Simulation summary

| Compound | Symmetry | Functional | Result |
|---|---|---|---|
| Ca4SbPO | I4mm, no. 107 | HSE06 + SOC | undoped electrical conductivity over relaxation time along the a axis at 900 K 0.00012 ×10¹⁸ per Ω m s; ratio of c-axis electrical conductivity to relaxation time at 900 K without doping 2.4e-05 ×10¹⁸ per Ω m s |
| RbZnBe3F9 | P-6c2, no. 188 | r2SCAN | electron Fröhlich parameter αe 4.55; polaron binding energy E_pol (electron) 236 meV; e⁻ polaron eff. mass 2.0 mₑ; effective LO phonon energy ħω_LO 48 meV |